When In<sub>4</sub>AgPt<sub>2</sub> in R-3m, No. 166 is calculated with r²SCAN, the Fermi-level DOS including spin-orbit effects is 0.39 per eV per atom.

We ran r2SCAN+rVV10 on CuLaI in P-3m1, No. 164 and found that its Fermi-level DOS including spin-orbit effects is 0.53 per eV per atom.

We ran r²SCAN on HfBiGe<sub>2</sub>O<sub>8</sub> in I-4m2, No. 119 and found that its Fermi-level DOS including spin-orbit effects is 0.19 per eV per atom.

We ran r²SCAN on Pd2AgAu8 in C2/m and found that its Fermi-level DOS including spin-orbit effects is 0.30 per eV per atom.

We ran r²SCAN on Bi<sub>2</sub>Ba<sub>2</sub>RbO<sub>7</sub> in I4mm, No. 107 and found that its Fermi-level DOS including spin-orbit effects is 0.11 per eV per atom.

When Sn<sub>13</sub>Ru<sub>4</sub>Ce<sub>3</sub> in Pm-3n, No. 223 is calculated with r²SCAN, the Fermi-level DOS including spin-orbit effects is 0.48 per eV per atom.

When Y3Mg3PtCuAl in P-6 is calculated with r²SCAN, the Fermi-level DOS including spin-orbit effects is 0.68 per eV per atom and the cohesive energy per atom with spin-orbit coupling (SOC) is 3.86 eV atom⁻¹.

When AuPt<sub>2</sub>Mg<sub>8</sub> in C2/m, No. 12 is calculated with r²SCAN, the Fermi-level DOS including spin-orbit effects is 0.35 per eV per atom.

We ran r2SCAN+rVV10 on Ba6PtN in P-31m and found that its Fermi-level DOS including spin-orbit effects is 0.66 per eV per atom.

We ran r²SCAN on Pt<sub>4</sub>CuSe<sub>8</sub> in F-43m, No. 216 and found that its Fermi-level DOS including spin-orbit effects is 0.40 per eV per atom.

We ran r²SCAN on NbPd6Sn in P4/mmm and found that its Fermi-level DOS including spin-orbit effects is 0.51 per eV per atom.

When Ir<sub>2</sub>Fe in I4<sub>1</sub>/amd, No. 141 is calculated with r²SCAN, the Fermi-level DOS including spin-orbit effects is 0.77 per eV per atom and the cohesive energy per atom with spin-orbit coupling (SOC) is 5.89 eV atom⁻¹.